Q: What does rev-vdW-DF2 give for atomic Al adsorbed on Al/Co-terminated CoAl(110) precovered with 7.7 Al(CH3) per nm² (0.91 nm² cell)?
A: The d_min(Al–Co), adsorbate Al to surface Co is 2.46 angstrom and the shortest Al(adsorbate)–Al(surface) bond length is 2.53 angstrom.